r²SCAN run on Y6Ni20P13 (space group P-6) (remark: metallic, and in good metals electrons carry most of the heat) finished: B/G = 2.09, vl = 6.39 km/s, vt = 3.45 km/s, average sound speed v_avg = 3.85 km/s, ΘD = 486 K, theoretical minimum κL = 1.3 W/(m·K)
r²SCAN run on Ba4Sn2F (barium tin fluoride) (space group I4/mmm) finished: λ_dip (reflectance) = 420 nm, R at the reflectance dip = 30 %
HSE run on K4Br2ClF (space group Imma) finished: calculated minimum direct energy gap = 5.45 eV, calculated E_gap with SO coupling = 5.37 eV
r²SCAN run on Tm3Ni6Si2 (thulium nickel silicide) (space group Im-3m) finished: bare intraband plasma frequency ħω_p = 1.59 eV, lowest plasmon excitation energy = 15.94 eV, −ε′/ε″ (633 nm) = 0.44, solar-weighted absorptance of an optically thick sample = 40 %, VLT (10 nm film) = 20 %, interband ε2 averaged over 800–2500 nm = 43